Computed values

compound; symmetry; functional; volume per atom [Å3/atom]
ordered NbZr0.5Ti0.5Si2; Pm, #6; r²SCAN; 15.7